DFT results

Calculations on tetragonal Ti2Ni5Cu in I4/mmm, No. 139 with r²SCAN yield a colour CIELAB (L*) of 85, a colour CIELAB (a*) of 1, a colour CIELAB (b*) of 1 and a colour CIELAB (C*) of 1.

Calculations on tetragonal HfZr3Rh2 in P4mm, No. 99 with r²SCAN yield a colour CIELAB (L*) of 81, a colour CIELAB (a*) of -1, a colour CIELAB (b*) of 4 and a colour CIELAB (C*) of 4.

With r2SCAN+rVV10, we obtain for tetragonal Ba2Pt4InBi3 in P-4m2, No. 115 a colour CIELAB (L*) of 77, a colour CIELAB (a*) of 4, a colour CIELAB (b*) of 12 and a colour CIELAB (C*) of 12.

With r²SCAN, we obtain for orthorhombic RuCuZn3 in Cmcm, No. 63 a colour CIELAB (L*) of 76, a colour CIELAB (a*) of 3, a colour CIELAB (b*) of 2 and a colour CIELAB (C*) of 4.

With r²SCAN, we obtain for Zr2Au in I4/mmm a colour CIELAB (L*) of 80, a colour CIELAB (a*) of 4, a colour CIELAB (b*) of -3 and a colour CIELAB (C*) of 5.

Calculations on orthorhombic Ta12Sn3Sb in Pmmm, No. 47 with r²SCAN yield a colour CIELAB (L*) of 79, a colour CIELAB (a*) of 0.00, a colour CIELAB (b*) of 3 and a colour CIELAB (C*) of 3.

Calculations on rhombohedral Sc4Cu2ZnGa in R-3m, No. 166 with r²SCAN yield a colour CIELAB (L*) of 72, a colour CIELAB (a*) of 1, a colour CIELAB (b*) of 2 and a colour CIELAB (C*) of 2.

Calculations on tetragonal Sc2GaGe2 in P4/mbm, No. 127 with r²SCAN yield a colour CIELAB (L*) of 79, a colour CIELAB (a*) of 1, a colour CIELAB (b*) of -1 and a colour CIELAB (C*) of 1.

With r²SCAN, we obtain for Ti2NiAl in P4/mmm a colour CIELAB (L*) of 78, a colour CIELAB (a*) of -2, a colour CIELAB (b*) of 1 and a colour CIELAB (C*) of 2.

Calculations on tetragonal Tb2InGe2 in P4/mbm, No. 127 with r²SCAN yield a colour CIELAB (L*) of 78, a colour CIELAB (a*) of 5, a colour CIELAB (b*) of -1 and a colour CIELAB (C*) of 5.

Calculations on orthorhombic Sc2Ni2Sn3 in Cmcm, No. 63 with r²SCAN yield a colour CIELAB (L*) of 75, a colour CIELAB (a*) of 2, a colour CIELAB (b*) of -1 and a colour CIELAB (C*) of 2.

With r²SCAN, we obtain for hexagonal LaAuSn in P63/mmc, No. 194 a colour CIELAB (L*) of 73, a colour CIELAB (a*) of -1, a colour CIELAB (b*) of 2 and a colour CIELAB (C*) of 2.